Pb4CdSe2Te3 (R3m) | PET-OMat-S (machine-learned potential) | E_form -0.44 eV atom⁻¹
CsKAgF5 (cesium potassium silver fluoride) (Pmmm) | r2SCAN+D3(BJ) (remark: doubtful: it includes the strain energy of another functional's geometry) | E_form -2.13 eV atom⁻¹